Al3O3N [R-3m] by r2SCAN+rVV10 => incompressibility 237 GPa
Ti3Al7 [Cmmm] by r2SCAN meta-GGA => incompressibility 117 GPa
GdVF6 [Fm-3m] by r2SCAN+U => incompressibility 90 GPa
Zr2Sn [I4/mmm] by r2SCAN meta-GGA => incompressibility 102 GPa
Ba2SiTe4 [P21/m] by r2SCAN meta-GGA => incompressibility 23 GPa
NaMgSb [P4/nmm] by r2SCAN+rVV10 => incompressibility 30 GPa
Ta4W2Mo3 [P-3m1] by r2SCAN meta-GGA => incompressibility 252 GPa
VPd2 [Immm] by r2SCAN meta-GGA => incompressibility 178 GPa